| Formula | Space group | System | Theory | DOS within ~0.4 eV of E$_{F}$ [states/eV per atom] |
|---|---|---|---|---|
| HfTaCN | R3m | neutral Hf-on-Ta antisite, 28-atom cell | PBE | 0.269 |
| Co$_{4}$Cu$_{5}$Si$_{3}$ | P$\bar{4}$3m, No. 215 | - | r²SCAN | 0.752 |